First-principles data

Calculations on the (Au<sub>Si</sub> + Na<sub>i</sub>) complex in c-Si (charge -1, spin 1/2, about C1 symmetry, nucleus: Si with 4 Si at 2.36 to 2.37 Å, 3.84 Å from the atom with the most spin) with DD-PBE0 on HSE06 geometries (remark: the isotropic part lacks core polarization) yield a ²⁹Si isotropic hf coupling (A<sub>xx</sub> + A<sub>yy</sub> + A<sub>zz</sub>)/3 of -26.1 MHz and an A<sub>dip</sub>(²⁹Si) (A∥ = A<sub>iso</sub> + 2A_dip) of -4.11 MHz.
Calculations on the (Al<sub>Si</sub> + B<sub>Si</sub>) complex in 4H-SiC (4H polytype, charge -1, spin 1/2, on the hexagonal site of Si and the quasi-cubic site of Si, about Cs symmetry, nucleus: Si with 4 C at 1.85 to 1.90 Å, 1.86 Å from the atom with the most spin, mean of 2 alike) with hybrid DFT (HSE06) (remark: the isotropic part lacks core polarization) yield a ²⁹Si isotropic hf coupling (A<sub>xx</sub> + A<sub>yy</sub> + A<sub>zz</sub>)/3 of 28.2 MHz and an A<sub>dip</sub>(²⁹Si) (A∥ = A<sub>iso</sub> + 2A_dip) of 0.66 MHz.
With PBEsol on HSE06 geometries, we obtain for Nb<sub>Si</sub> in beta-Si<sub>3</sub>N<sub>4</sub> [P6<sub>3</sub>/m, hexagonal] (charge -1, spin 1, about Cs symmetry, nucleus: Si with 4 N at 1.67 to 1.76 Å, 3.02 Å from the atom with the most spin, mean of 2 alike) (remark: the isotropic part lacks core polarization) a ²⁹Si isotropic hf coupling (A<sub>xx</sub> + A<sub>yy</sub> + A<sub>zz</sub>)/3 of -13.4 MHz and an A<sub>dip</sub>(²⁹Si) (A∥ = A<sub>iso</sub> + 2A_dip) of 0.64 MHz.
With r²SCAN on HSE06 geometries, we obtain for Tc<sub>Si</sub> in quartz (SiO<sub>2</sub>) [P3<sub>2</sub>21, trigonal] (charge -1, spin 2, about C2 symmetry, nucleus: Si with 4 O at 1.58 to 1.63 Å, 3.19 Å from the atom with the most spin, mean of 2 alike) (remark: the isotropic part lacks core polarization) a ²⁹Si isotropic hf coupling (A<sub>xx</sub> + A<sub>yy</sub> + A<sub>zz</sub>)/3 of -6.39 MHz and an A<sub>dip</sub>(²⁹Si) (A∥ = A<sub>iso</sub> + 2A_dip) of -0.69 MHz.